## MoW$_{2}$Ta$_{2}$Si$_{10}$ (Fmm2), Sn substitutional on Ta (site 1 of 2), 1/6 substitution
r2SCAN results
lattice constant a: 4.611 Å
lattice constant b: 7.912 Å
lattice constant c: 23.05 Å
mean distance from the doped site to its 10 nearest neighbours: 2.780 Å
change in volume per atom: 1.337 %

## RhPtLaGe$_{2}$, (100)-oriented film, thickness ≈ 8 Å, indices referred to the ordered cell, Ir substituted for the outermost Pt
N12 results
work function: 3.6 eV

## Zn$_{2}$CdS$_{3}$ (P31m), (10-10)-oriented surface, thickness t = 11.7 Å
r²SCAN+D3(BJ)-ATM results
surface energy: 0.5 J/m2

## NpPd3 (P63/mmc), (0001) surface, 16.5 Å film
LDA results
remark: doubtful: it includes the strain energy of another functional's geometry
surface energy: 1.7 J/m2

## AgNCO (P21/m), As substituting for Ag, 1 in 8
r2SCAN results
net spin moment of the cell: 2 μB
largest spin moment on one atom: 0.612 μB

## ordered Si$_{0.5}$Sn$_{0.5}$ (P2/m), neutral Sn interstitial, 24 atoms per supercell
HSE06 results
density of states within about 0.4 eV of the Fermi level: 0.289 states/eV per atom

## Y$_{4}$SbAsSe$_{2}$ (P2/m), Ge substitutional on As, 1/4 substitution
r²SCAN+D3(BJ)-ATM+SOC results
density of states within about 0.4 eV of the Fermi level: 0.330 states/eV per atom

## W2B (I4/mcm), Mn substituting for W, 25% Mn
PBEsol results
lattice constant a: 5.455 Å
lattice constant c: 4.608 Å
mean distance from the doped site to its 15 nearest neighbours: 2.695 Å
change in volume per atom: -5.833 %

## Cs4CdNi3F12 (R-3m), Al substituting for Ni (site 1 of 2), 1 in 6
PBEsol results
calculated widest gap near the Fermi level: 0.988 eV
calculated gap between filled and empty levels: 0.000 eV

## AuV$_{2}$S$_{4}$ (Imm2)
OFR2 results
density of states within about 0.2 eV of the Fermi level: 0.720 states/eV per atom

## Pd2Au (I4/mmm), neutral B interstitial, 27-atom cell
HSE06 results
density of states within about 0.4 eV of the Fermi level: 0.559 states/eV per atom

## Ta2Ru3Rh3 (Pm)
MACE-MPA-0 (machine-learned potential) results
shear modulus (Hill average): 122.3 GPa
Young's modulus (Hill average): 323.2 GPa
highest zone-centre vibration of the computed cell: 231.7 cm⁻¹
energy of mixing from TaRh3 and TaRu3 in the P63/mmc structure: -6.517 meV/atom
Poisson's ratio (Hill average): 0.321
longitudinal speed of sound in a polycrystal: 5.836 km/s

## ordered Sc$_{2}$Te$_{0.75}$Se$_{0.25}$ (Amm2)
PET-OMat-S (machine-learned potential) results
bulk modulus: 70 GPa

## Pb$_{7}$S$_{3}$Se$_{3}$Te (P1), neutral Te interstitial, 28 atoms per supercell
LDA results
calculated gap between filled and empty levels: 0.143 eV

## Cu2SiS3 (Fdd2), (010) surface, 16.5 Å film
r2SCAN results
electron affinity: 4.4 eV

## SnZnCu$_{2}$S$_{4}$ (I-42m)
HISS results
calculated widest gap near the Fermi level: 1.908 eV
calculated gap between filled and empty levels: 1.908 eV